Simulation summary

[r2SCAN] barium mercury fluoride Ba₂HgF₆ (Cmce, no. 64): volume = 17.9 Å³/atom
[r2SCAN] intermetallic Mn₂RhIr (P4/mmm, no. 123): shear modulus = 125 GPa, Young's modulus = 310 GPa
[r2SCAN] intermetallic FeNiIr₂ (I4̄m2, no. 119): formation energy = -0.07 eV/atom
[r2SCAN] yttrium boride Y₅B₂ (Pmm2, no. 25): volume = 25.1 Å³/atom
[r2SCAN] indium ruthenium oxide InRuO₃ (P1̄, no. 2) (remark: the magnetic order is undecided): largest atomic moment = 0.69 μB, magnetisation = 0.20 T, size of the spin polarisation at Fermi level = 100 %, lead of parallel spins over the best other order = 3 meV per magnetic atom
[a fit to the RPA's screening (on r2SCAN's bands)] Rb2GeF6 (P63mc): inverse range of the screening = 1.44 Å⁻¹
[r2SCAN] sodium vanadium oxide NaV₂O₄ (Cmcm, no. 63): bulk modulus = 164 GPa
[r2SCAN+U] Ho2CrO5 (Pnma): shear modulus = 74 GPa, Young's modulus = 191 GPa
[r2SCAN] Ti₄GeN₂ (Cmcm, no. 63): volume = 12.3 Å³/atom
[r2SCAN+rVV10] intermetallic SrSn₆ (R3̄m, no. 166): shear modulus = 23 GPa, Young's modulus = 59 GPa
[r2SCAN] HfTi₃Fe₂Pd₃Sn₄ (P4₂mc, no. 105) (remark: the magnetic order is undecided): largest atomic moment = 2.51 μB, magnetisation = 0.15 T, size of the spin polarisation at Fermi level = 43 %, lead of parallel spins over the best other order = 0.0 meV per magnetic atom
[r2SCAN] magnesium palladium carbide MgPdC (P1, no. 1): formation energy = -0.42 eV/atom
[r2SCAN+rVV10] Sn2O (C2): density = 5.99 g/cm³, energy above competing phases = 38 meV/atom, cohesive energy = 4.20 eV/atom, states at Fermi level = 0.01 per eV per atom
[r2SCAN+DMFT at 600 K with J = 0.64 eV and a fixed double counting, paramagnetic] strontium chromium nitride SrCr₄N₄ (I4/m, no. 87), j: 0.64, double counting: fixed, bands: r2scan, kelvin: 600: paramagnet's gap by DMFT = 0.0 eV, paramagnet's largest lasting local moment along one axis by DMFT = 0.83 μB, largest instantaneous local moment along one axis by DMFT = 2.11 μB
[r2SCAN+U] lithium vanadium oxide Li₂V₃O₅ (P1̄, no. 2): magnetic moment = 0.00 μB/atom
[r2SCAN+rVV10] nickel hafnium sulfide NiHfS₃ (P2₁/m, no. 11): largest atomic moment = 1.26 μB, magnetisation = 0.00 T, lead of parallel spins over the best other order = -271 meV per magnetic atom